According to r2SCAN+rVV10, the reaction Se-Se + H2 → Se-H + H-Se of one molecule with one Se-Se bond in vitreous As2Se3 (at one typical 2.36 Å bond, attacked Se bonded to 1 Se and 1 As, leaving Se bonded to 1 Se and 1 As at 97° to the bond) (remark: a learned potential made the glass) has a zero-point energy correction to the pre-reaction complex energy (relative to the free gas and the empty glass) of 0.10 eV and a zero-point contribution to the energy of reaction (referenced to the isolated molecule and pristine glass) of 0.13 eV. At the r2SCAN+rVV10 level, the reaction Si-O + H2S → Si-SH + H-O of one molecule with one Si-O bond in SiCO glass without hydrogen (carbon content 9 at.%, represented by Si42C10O64) (one bond chosen as representative, 1.63 Å long, coordination 4 O at the attacked Si and 2 Si at the leaving O, angle at that O 134°) (remark: the glass is a bond-switching model) shows a zero-point energy correction to the pre-reaction complex energy (relative to the free gas and the empty glass) of 0.04 eV, a ZPE correction to the barrier measured from the separated reactants (free gas and empty glass) of 0.02 eV and a zero-point contribution to the energy of reaction (referenced to the isolated molecule and pristine glass) of 0.16 eV. At the r2SCAN+rVV10 level, the reaction Ge-Ge + HF → Ge-F + H-Ge of one molecule with one Ge-Ge bond in vitreous GeSe (selected typical bond: 2.55 Å, target Ge coordination: 2 Se and 2 Ge, leaving Ge coordination: 3 Se and 1 Ge, angles to the bond at the leaving atom: 105°, 115°, 132°) (remark: a learned potential made the glass) shows a zero-point energy correction to the pre-reaction complex energy (relative to the free gas and the empty glass) of 0.04 eV, a ZPE correction to the barrier measured from the separated reactants (free gas and empty glass) of -0.02 eV and a zero-point contribution to the energy of reaction (referenced to the isolated molecule and pristine glass) of 0.02 eV. According to r2SCAN+rVV10, the reaction Si-Si + HBr → Si-Br + H-Si of one molecule with one Si-Si bond in hydrogenated amorphous silicon carbide (SiC:H) with 42% H (modelled as Si40C44H60) (at one 2.31 Å bond picked as typical, with the attacked Si bonded to 1 H, 2 C and 1 Si, and the leaving Si to 2 C and 2 Si at angles of 103°, 113° and 114° to the bond) (remark: the glass is a bond-switching model) has a zero-point energy correction to the pre-reaction complex energy (relative to the free gas and the empty glass) of 0.05 eV and a zero-point contribution to the energy of reaction (referenced to the isolated molecule and pristine glass) of 0.10 eV. According to r2SCAN+rVV10, the reaction Hf-O + H2 → Hf-H + H-O of one molecule with one Hf-O bond in vitreous HfAl2O5 (one site picked for a low TS, d(Hf–O) = 2.09 Å, CN(attacked Hf) = 6 O, CN(leaving O) = 2 Al + 1 Hf, angles to the bond at O = 99°, 111°) (remark: a learned potential made the glass) has a zero-point energy correction to the pre-reaction complex energy (relative to the free gas and the empty glass) of 0.20 eV. At the r2SCAN+rVV10 level, the reaction S-S + CH3OH → S-OCH3 + H-S of one molecule with one S-S bond in amorphous GeS2 (at one 2.06 Å bond picked for a low transition state, with the attacked S bonded to 1 S and 1 Ge, and the leaving S to 1 S and 1 Ge at an angle of 93° to the bond) (remark: a learned potential made the glass) shows a zero-point energy correction to the pre-reaction complex energy (relative to the free gas and the empty glass) of 0.05 eV and a zero-point contribution to the energy of reaction (referenced to the isolated molecule and pristine glass) of -0.03 eV. At the r2SCAN+rVV10 level, the reaction Si-O + NH3 → Si-NH2 + H-O of one molecule with one Si-O bond in amorphous CaMgSi2O6 (at one 1.68 Å bond picked as typical, with the attacked Si bonded to 4 O, and the leaving O to 2 Si and 1 Mg at angles of 96° and 126° to the bond) (remark: a learned potential made the glass; other bonds change too; includes a lasting rearrangement of the glass) shows a zero-point energy correction to the pre-reaction complex energy (relative to the free gas and the empty glass) of 0.15 eV and a zero-point contribution to the energy of reaction (referenced to the isolated molecule and pristine glass) of 0.13 eV. According to r2SCAN+rVV10, the reaction Si-O + NH3 → Si-NH2 + H-O of one molecule with one Si-O bond in vitreous TiSi2O6 (one bond chosen as representative, 1.63 Å long, coordination 4 O at the attacked Si and 2 Si at the leaving O, angle at that O 126°) (remark: a learned potential made the glass; other bonds change too; counted from a lower form of the glass) has a zero-point energy correction to the pre-reaction complex energy (relative to the free gas and the empty glass) of 0.12 eV, a ZPE correction to the barrier measured from the separated reactants (free gas and empty glass) of -0.01 eV and a zero-point contribution to the energy of reaction (referenced to the isolated molecule and pristine glass) of 0.10 eV. At the r2SCAN+rVV10 level, the reaction P-O + H2S → P-SH + H-O of one molecule with one P-O bond in glassy phosphosilicate network of composition Si32P4O74 with 0.125 P atoms per Si (one representative 1.55 Å P–O bond in a 152° P–O–Si linkage, with 4 O ligands on the attacked P and 1 P and 1 Si on the leaving O) (remark: the glass is a bond-switching model) shows a zero-point energy correction to the pre-reaction complex energy (relative to the free gas and the empty glass) of 0.09 eV and a zero-point contribution to the energy of reaction (referenced to the isolated molecule and pristine glass) of 0.12 eV. According to r2SCAN+rVV10, the reaction Ta-O + H2S → Ta-SH + H-O of one molecule with one Ta-O bond in amorphous Ta2O5 (at one 1.9 Å bond picked as typical, with the attacked Ta bonded to 6 O, and the leaving O to 2 Ta at an angle of 141° to the bond) (remark: a learned potential made the glass; other bonds change too) has a zero-point energy correction to the pre-reaction complex energy (relative to the free gas and the empty glass) of 0.15 eV. At the r2SCAN+rVV10 level, the reaction Si-O + CH3OH → Si-OCH3 + H-O of one molecule with one Si-O bond in vitreous HfSiO4 (one bond chosen as representative, 1.62 Å long, coordination 4 O at the attacked Si and 2 Si at the leaving O, angle at that O 133°) (remark: a learned potential made the glass) shows a zero-point energy correction to the pre-reaction complex energy (relative to the free gas and the empty glass) of 0.17 eV and a ZPE correction to the barrier measured from the separated reactants (free gas and empty glass) of 0.03 eV. At the r2SCAN+rVV10 level, the reaction La-O + NH3 → La-NH2 + H-O of one molecule with one La-O bond in vitreous La2Hf2O7 (attack at La in 8-fold O coordination, breaking a typical 2.55 Å bond to O, which has 1 Hf and 3 La nearest neighbors and bond angles of 101°, 111° and 115° with that bond) (remark: a learned potential made the glass; other bonds change too; includes a lasting rearrangement of the glass) shows a zero-point energy correction to the pre-reaction complex energy (relative to the free gas and the empty glass) of 0.12 eV. At the r2SCAN+rVV10 level, the reaction Si-O + H2 → Si-H + H-O of one molecule with one Si-O bond in borosilicate glass with a 4:15 molar ratio of boron to silicon (model composition Si30B8O72) (one bond chosen as representative, 1.63 Å long, coordination 4 O at the attacked Si and 2 Si at the leaving O, angle at that O 126°) (remark: the glass is a bond-switching model) shows a zero-point energy correction to the pre-reaction complex energy (relative to the free gas and the empty glass) of 0.07 eV, a ZPE correction to the barrier measured from the separated reactants (free gas and empty glass) of 0.13 eV and a zero-point contribution to the energy of reaction (referenced to the isolated molecule and pristine glass) of 0.26 eV. At the r2SCAN+rVV10 level, the reaction Si-O + CH3OH → Si-OCH3 + H-O of one molecule with one Si-O bond in hybrid organosilica glass (SiCOH) with CH2 substituted for one in four bridging oxygens (simulation cell Si32C16O48H32) (one bond chosen as representative, 1.62 Å long, coordination 4 O at the attacked Si and 2 Si at the leaving O, angle at that O 128°) (remark: the glass is a bond-switching model) shows a zero-point energy correction to the pre-reaction complex energy (relative to the free gas and the empty glass) of 0.05 eV and a zero-point contribution to the energy of reaction (referenced to the isolated molecule and pristine glass) of 0.08 eV. According to r2SCAN+rVV10, the reaction Si-O + NH3 → Si-NH2 + H-O of one molecule with one Si-O bond in densified amorphous SiO2 (at one 1.62 Å bond picked as typical, with the attacked Si bonded to 4 O, and the leaving O to 2 Si at an angle of 125° to the bond) (remark: the glass is a bond-switching model; other bonds change too) has a zero-point energy correction to the pre-reaction complex energy (relative to the free gas and the empty glass) of 0.20 eV and a zero-point contribution to the energy of reaction (referenced to the isolated molecule and pristine glass) of 0.16 eV. At the r2SCAN+rVV10 level, the reaction Si-H + H2 → Si-H + H2 of one molecule with one Si-H bond in hydrogenated silicon-rich silicon nitride (SRN, a-SiN:H, H atomic fraction 13%) represented by Si52N56H16 (at one 1.49 Å bond picked for a low transition state, with the attacked Si bonded to 1 H, 2 N and 1 Si, and the leaving H to 1 Si) (remark: the glass is a bond-switching model) shows a zero-point energy correction to the pre-reaction complex energy (relative to the free gas and the empty glass) of 0.05 eV. At the r2SCAN+rVV10 level, the reaction Se-Se + H2S → Se-SH + H-Se of one molecule with one Se-Se bond in vitreous GeSe2 (at one 2.36 Å bond picked as typical, with the attacked Se bonded to 1 Ge and 1 Se, and the leaving Se to 1 Se and 1 Ge at an angle of 101° to the bond) (remark: a learned potential made the glass) shows a zero-point energy correction to the pre-reaction complex energy (relative to the free gas and the empty glass) of 0.06 eV and a zero-point contribution to the energy of reaction (referenced to the isolated molecule and pristine glass) of 0.05 eV.